First-principles data

BaAlGeH [P3m1] by HSE06 → theoretical VBM–CBM gap 1.23 eV
Sc2Sb [P4/nmm, tetragonal] by r2SCAN → formation energy from the elements -0.90 eV atom⁻¹
ZrSnO4 [Pnc2, orthorhombic] by r2SCAN → maximum electromechanical coupling coefficient k_t² 2.8 %, largest d_33 over all crystal orientations 11.3 pC/N, piezoelectric coefficient e_33 along the direction of its maximum 0.95 C m⁻², maximum effective transverse piezoelectric coefficient e31,f 1.28 C m⁻², maximum piezoelectric voltage constant g_33 68.8 mV m/N, (e31,f²/ε)_max 9.8 GPa
Rb4BaSrAg2 [R3m, rhombohedral] by isotropic Eliashberg theory in PBEsol → superconducting critical temperature T_c from the isotropic Eliashberg equations 0.0 K
NaNbSi2O7·3H2O [P1, triclinic] by at 0 K, r2SCAN → max. clamped EO coefficient r_ij 15.07 pm/V, highest clamped EO figure of merit n³r 82.4 pm/V, constant-strain n³r normalised by the permittivity along the field for the most favourable direction 8.17 pm/V
LaBN [Cmcm, orthorhombic] by r2SCAN → ρ 6.33 g cm⁻³, energy relative to the most stable decomposition products 65 meV per atom, cohesive energy 6.19 eV atom⁻¹, DOS(E_F) 0.27 per eV per atom
BaSnS3 [Pnma] by r2SCAN → net spin moment 0.00 Bohr magnetons per atom
MgPt4Ga4 [R-3m, rhombohedral] by r2SCAN, from the optical spectrum → ω_p,intra 5.76 eV
Cs4TeS5 [P1, triclinic] by r2SCAN → mean atomic volume 36.3 Å^3/atom
Li5NbO5 [C2/m] by the Bethe-Salpeter equation (on r2SCAN's bands) → total oscillator strength of the lowest bright exciton 0.46 per nm³, singlet–triplet exchange splitting of the lowest exciton 150.4 meV, lowest singlet exciton binding energy from the Bethe–Salpeter equation 1.142 eV, energy offset ΔE of the lowest optically bright exciton from the lowest singlet state 87 meV
zinc nitride fluoride [I-42d, tetragonal] by HSE06 → theoretical minimum direct band gap 2.42 eV
La4Ga3 [I-43d, cubic] by r2SCAN → ρ 6.14 g cm⁻³, energy relative to the most stable decomposition products 78 meV per atom, cohesive energy 4.00 eV atom⁻¹, DOS(E_F) 0.86 per eV per atom